DFT results

At the B3LYP-D4/C-PCM level, the aqueous cleavage of the Si-O bond of SiF3-OB(OH)3⁻ (a cluster model of borosilicate glass) by water (helped by H3PO4) (3 further explicit waters, etchant at 1 mol/L, associative path) (remark: this method missed its lab check) shows a Gibbs energy rise at 25 °C (between the two points that set ωB97M-V's barrier) of 30.4 kJ/mol.

At the rev-vdW-DF2 with HSE06 band edges level, Te_Si in Si (chemical potentials referenced to the elemental phases) (remark: not checked against measurements) shows a formation energy with Fermi level in mid gap of 1.81 eV and a most stable charge with Fermi level in mid gap of 1 e.

At the harmonic transition-state theory on r2SCAN+rVV10//rev-vdW-DF2 level, decomposition of adsorbed CH3CH to adsorbed CH3 and adsorbed CH on the Ir(111) surface (remark: the same calculation in rev-vdW-DF2 missed its lab check on barriers) shows a log10 of the forward rate constant in s⁻¹ (200 °C) of 4.0, a log10 of the forward rate constant in s⁻¹ (300 °C) of 5.5, a log10 of the forward rate constant in s⁻¹ (400 °C) of 6.7 and a log10 of the backward rate constant in s⁻¹ (300 °C, per site at unit coverages) of -0.4.

According to r2SCAN+rVV10, W replacing Ti at the 180° (100) DW in tetragonal-phase BaTiO3 (pseudomorphic to SrTiO3, q = +2, defect coordinates (0.5, 0.5, 0.5) referred to the non-polar parent structure, defect coverage of one per 65 Å² of wall) has a shortest bond of W (at its best place at the wall) of 1.84 Å, a Bader charge of W (at its best place at the wall) of 3.09 e, a shortest bond of W (in its preferred domain) of 1.84 Å and a Bader charge of W (in its preferred domain) of 3.09 e.

According to HISS, N_O in β-Ga2O3 [#12] (O site surrounded by 4 Ga atoms averaging 2.01 Å away, m_tot(q = 0) = 1 μB, m_tot(q = -1) = 0 μB, q = 0 not in its ground-state configuration) (remark: such barriers missed their lab check, and real ones can be far lower) has a classical capture barrier from the configuration-coordinate curves (electron capture at charge 0) of 0.24 eV and a Marcus capture barrier (electron capture at charge 0) of 0.28 eV.

At the rev-vdW-DF2 level, Mo on S's site in free-standing monolayer 2H-MoS2 shows a most stable charge with Fermi level in mid gap of 0.00 e.

At the r2SCAN+rVV10//rev-vdW-DF2 level, Al(CH3)ClF(ads) → Al(CH3)F(ads) + Cl(ads) on Al-terminated Al3Ti(110) (remark: the same calculation in rev-vdW-DF2 missed its lab check) shows an activation barrier from the adsorbed reactant of 0.27 eV and an energy of the transition state relative to the gas-phase reactant of -1.72 eV.

At the LC-ωPBE-D3(BJ)/SMD//B3LYP-D4 level, the aqueous-phase hydrolysis of the Al-O linkage by H3O⁺ in the Al(OH)F(H2O)-OAl(OH)2(H2O) cluster representing Al2O3 (3 additional explicit water molecules, 1 M etchant, hydrolysis) (remark: this method missed its lab check; the change with temperature is unreliable; the metal has fewer neighbors than in many solids, so may react far more easily than its film; the metal may hold too few waters; ωB97M-V's barriers on metals are below measured ones; forms with a further bridge, which can be much lower, were left out) shows a log10 of the Eyring rate per bond in s⁻¹ (80 °C, 1 mol/L of etchant) of 3.5 and a log10 of the Eyring rate per bond in s⁻¹ (160 °C, 1 mol/L of etchant) of 4.8.

According to HSE, O_i in A-La2O3 (charge -1, spin 1/2, about C2h symmetry, nucleus: O with 4 La at 2.35 to 2.41 Å and 1 O at 2.47 Å, 2.47 Å from the atom with the most spin, mean of 2 alike) (remark: this charge is never the stable one) has a net p spin on the atom (in its PAW sphere) of 0.097 electrons.

According to r²SCAN, an O vacancy holding one H (charge 0; with one electron trapped on metals) in low-density a-InGaZnO4 model with ρ = 5.24 g·cm⁻³ (remark: not checked against measurements; a learned potential made the glass; such forms are almost never the stable ones; some sites may ionize in a larger cell; some sites aren't minima in HSE06) has a standard deviation of the whole ESR pattern from In, Ga and H hyperfine splittings (mean over 14 sites) of 325.6 mT, a standard deviation of the whole ESR pattern from In, Ga and H hyperfine splittings (lowest of 14 sites) of 49.7 mT, a standard deviation of the whole ESR pattern from In, Ga and H hyperfine splittings (highest of 14 sites) of 701.5 mT and a scatter (1σ) of the standard deviation of the whole ESR pattern from In, Ga and H hyperfine splittings (over 14 sites) of 240.8 mT.

According to HSE06 ΔSCF on r2SCAN geometries, O on Se's site in 2H-WSe2 [P63/mmc] (2H polytype, at the measured lattice, charge 0, atom: W with 1 O at 2.08 Å and 5 Se at 2.52 to 2.54 Å, 2.1 Å from the defect) (remark: such values missed their lab check, which had only other elements) has a core-level W 4f binding-energy shift (relative to the perfect crystal) of 0.30 eV.

At the transition-state theory on optB88-vdW//r2SCAN+rVV10 level, the reaction OH* + OctSH → C8H17S* + H2O (OctSH = 1-octanethiol) on amorphous Al2O3 with 7.2 OH per nm² (2.22 nm² cell, gas at 10 Pa) (remark: r2SCAN+rVV10 missed its lab check on sticking probabilities; a lower path may exist; one patch of a glass that a learned potential made; the slab has a lower form) shows a Arrhenius activation energy of the reaction from the adsorbed state (250 °C) of 1.10 eV, a log10 of the rate constant of the reaction from the adsorbed state in s⁻¹ (250 °C) of 1.5, a log10 of the reverse rate constant in s⁻¹ (250 °C) of 11.9 and a log10 of the reaction probability per collision (250 °C) of -4.7.